YRuIn5 (P4/mmm), neutral Y interstitial, 28-atom cell
functional: PBEsol+DMFT
largest lasting moment of a d shell in the paramagnet: 0.062 μB
largest instantaneous moment of a d shell: 1.445 μB

D03 Fe$_{3}$Ga (Fm-3m, No. 225), iron-site indium (InFe) (next to 4 Fe and 4 Ga), 1 of 24 replaced
functional: PBEsol+DMFT
largest lasting moment of a d shell in the paramagnet: 2.355 μB
largest instantaneous moment of a d shell: 2.629 μB

La$_{2}$FeCo$_{3}$As$_{2}$N$_{2}$ (Cm, No. 8)
functional: PBEsol+DMFT
largest lasting moment of a d shell in the paramagnet: 0.970 μB
largest instantaneous moment of a d shell: 2.024 μB
mass enhancement of the quasiparticles: 1.745

Mn$_{4}$VFeGe$_{2}$N$_{2}$ (I422, No. 97)
functional: PBEsol+DMFT
remark: doubtful: the result may owe much to the strain of another method's geometry
largest lasting moment of a d shell in the paramagnet: 2.423 μB
largest instantaneous moment of a d shell: 2.942 μB